Pt on Si's site next to interstitial C in diamond cubic Si [Fd-3m] (charge +1, spin 1/2, about Cs symmetry, nucleus: Si with 1 C at 1.81 Å, 3 Si at 2.34 to 2.44 Å and 1 Pt at 2.45 Å, 1.81 Å from the atom with the most spin) was studied in r2SCAN on HSE06 geometries (remark: the isotropic part lacks core polarization), where its ²⁹Si isotropic hyperfine coupling constant equals 33.3 MHz and its anisotropic ²⁹Si hyperfine constant b (A∥ = a + 2b) equals -1.54 MHz.